DFT results

## GaAl4N2As3 (I-4m2)
r2SCAN-L results
volume: 16.8 Å³ per atom